First-principles data

At the BEEF-vdW level, AuPt2 (space group No. 139) (remark: doubtful: it includes the strain energy of another functional's geometry) shows an energy of formation of 0.08 eV per atom.
According to r2SCAN+rVV10, the (100) facet of Al3AsSb2 (space group No. 119) (10.6 Å film) has a calculated smallest direct gap of 1.269 eV.